GGA-PBEsol predicts that TaLaBa2O6 (R-3, No. 148) (remark: without LO-TO splitting) has a highest optical phonon frequency at Γ of 773 cm^-1.